{"compound": "Si2CO6", "space_group": "C2", "method": "PBE+rVV10L", "volume [Å³ per atom]": 10.5}
{"compound": "Rh3PtNi2Al6", "space_group": "P4mm", "method": "PET-OMat-S (machine-learned potential)", "shear modulus (Hill average) [GPa]": 69.86, "Young's modulus (Hill average) [GPa]": 185.2, "elastic constant C11 [GPa]": 244.3, "elastic constant C12 [GPa]": 128.8, "elastic constant C13 [GPa]": 157.3, "elastic constant C33 [GPa]": 214.1}